DFT results

compound	space group	functional	largest screened d-shell local moment in the paramagnetic phase [Bohr magnetons]	max. d-shell μ_inst [Bohr magnetons]
monoclinic FeMn5Ni6	No. 12	PBEsol+DMFT	2.556	3.027